Computed values

Cs2NbNiS4 (space group No. 70) / r²SCAN+rVV10 / me*[100] 9.7 mₑ / me* along b 13 mₑ
NaMnSi2O6 pyroxene / r²SCAN+U / electron effective mass at 3° from the a axis 1.1 mₑ / me* along b 1.6 mₑ / me* at 3° from the ab-plane normal 12 mₑ
CoTcO5 (space group C2/c) / r²SCAN+U / effective mass of electrons at an angle of 6° to the crystallographic c axis 1.1 mₑ / me* along b 1.4 mₑ / electron effective mass m* along a direction tilted 6° from the reciprocal axis a* 2.6 mₑ
Bi2ScRhO6 (space group P21/c) / r²SCAN / me* along b 0.68 mₑ / effective mass of electrons at an angle of 5° to the crystallographic c axis 0.71 mₑ / electron effective mass m* along a direction tilted 5° from the reciprocal axis a* 1.9 mₑ
Fr2HgPdCl6 (space group No. 139) / r²SCAN+rVV10 / in-plane electron effective mass m*ab 2.3 mₑ / conduction-band effective mass along c 0.43 mₑ
LaTa2O5N (space group Pc) / r²SCAN / electron effective mass m* along a direction tilted 6° from the reciprocal axis a* 0.59 mₑ / effective mass of electrons at an angle of 6° to the crystallographic c axis 1.6 mₑ / me* along b 6.1 mₑ
C7H5Br2O2Re (space group No. 11) / r²SCAN+rVV10 / me* along b 1.2 mₑ / electron effective mass at 5° from the a axis 1.9 mₑ / me* at 5° from the ab-plane normal 2.5 mₑ
RbAgPuCl5 (space group C2/c) / r²SCAN+rVV10 / conduction-band effective mass along c 8.6 mₑ
Cs2NaAu3F12 (space group No. 148) / r²SCAN / in-plane electron effective mass m*ab 30 mₑ / conduction-band effective mass along c 34 mₑ
ordered Mg0.5Hg0.5Se (space group No. 31) / r²SCAN+rVV10 / me*[100] 0.10 mₑ / me* along b 0.14 mₑ / conduction-band effective mass along c 0.16 mₑ
darapskite (Na3(NO3)(SO4)·H2O) / r²SCAN+rVV10 / me*[100] 3.5 mₑ / me* along b 13 mₑ
Fr3TcO3 (space group No. 11) / r²SCAN+rVV10 / me* along b 0.58 mₑ / effective mass of electrons at an angle of 18° to the crystallographic c axis 0.60 mₑ / electron effective mass m* along a direction tilted 18° from the reciprocal axis a* 0.84 mₑ
LiH2F3 (space group No. 62) / r²SCAN+rVV10 / me*[100] 0.63 mₑ / conduction-band effective mass along c 0.67 mₑ / me* along b 0.69 mₑ
Rb2WF7 (space group No. 31) / r²SCAN+U / me*[100] 46 mₑ
MgSiF6 (space group No. 163) / r²SCAN / in-plane electron effective mass m*ab 0.57 mₑ / conduction-band effective mass along c 0.54 mₑ
TlGaF4 (space group C2/c) / r²SCAN / electron effective mass m* along a direction tilted 8° from the reciprocal axis a* 0.51 mₑ / me* along b 0.55 mₑ / effective mass of electrons at an angle of 8° to the crystallographic c axis 0.58 mₑ
HfGe2F8 (space group No. 12) / r²SCAN+rVV10 / effective mass of electrons at an angle of 11° to [10−1] 0.47 mₑ / effective mass of electrons at an angle of 22° to [101] 2.1 mₑ / me* along b 28 mₑ
Li4CrRhO6 (space group P1) / r²SCAN+U / effective mass of electrons at an angle of 19° to [1−1−1] 5.0 mₑ / effective mass of electrons at an angle of 7° to [101] 13 mₑ / effective mass of electrons at an angle of 16° to [01−1] 26 mₑ
Zn2MnNbO6 (space group P1) / r²SCAN+U / effective mass of electrons at an angle of 12° to the crystallographic c axis 0.70 mₑ / electron effective mass at 12° from the a axis 0.95 mₑ
LiAl(CN2)2 (space group No. 60) / r²SCAN / me*[100] 0.45 mₑ / me* along b 1.0 mₑ / conduction-band effective mass along c 3.6 mₑ
(H3O)Ag(HSO4)2 (space group No. 14) / r²SCAN+rVV10 / effective mass of electrons at an angle of 9° to [101] 0.54 mₑ / me* along b 0.56 mₑ / effective mass of electrons at an angle of 19° to [10−1] 0.59 mₑ
K2LiIrCl6 (space group No. 164) / r²SCAN+rVV10 / in-plane electron effective mass m*ab 0.90 mₑ / conduction-band effective mass along c 8.7 mₑ
KBiVCl6 (space group No. 163) / r²SCAN+U+rVV10 / in-plane electron effective mass m*ab 5.2 mₑ / conduction-band effective mass along c 6.2 mₑ
C14H14Cl2CuN2O (space group No. 4) / r²SCAN+rVV10 / me* along b 5.8 mₑ
Zn3(PO4)2·H2O (space group No. 14) / r²SCAN / me* along b 0.44 mₑ / effective mass of electrons along the ab-plane normal 0.45 mₑ / me*[100] 0.49 mₑ
K4TlBr5 (space group No. 71) / r²SCAN+rVV10 / me* along b 0.19 mₑ / me*[100] 1.9 mₑ / conduction-band effective mass along c 30 mₑ
CaPb2SnS4 (space group No. 10) / r²SCAN+rVV10 / me* along b 0.098 mₑ / effective mass of electrons in the [101] direction 0.14 mₑ / effective mass of electrons in the [10−1] direction 0.64 mₑ
C15H9BF2O3 (space group No. 2) / r²SCAN+rVV10 / effective mass of electrons at an angle of 8° to [01−1] 4.0 mₑ / electron effective mass at 3° from the a axis 8.0 mₑ
Ni(OH)2 (space group P-3m1) / r²SCAN+U+rVV10 / in-plane electron effective mass m*ab 0.40 mₑ / conduction-band effective mass along c 0.47 mₑ
Tl2BiSbTe4 (space group No. 10) / r²SCAN+rVV10 / me* along b 0.12 mₑ / electron effective mass at 8° from the a axis 0.14 mₑ / me* at 8° from the ab-plane normal 0.19 mₑ
C14H16N2O2S (space group No. 2) / r²SCAN+rVV10 / me* at 3° from b 3.4 mₑ / electron effective mass m* along a direction tilted 9° from the reciprocal axis a* 4.4 mₑ
TlSmMo2O8 (space group P4/nnc) / r²SCAN / in-plane electron effective mass m*ab 1.5 mₑ / conduction-band effective mass along c 1.6 mₑ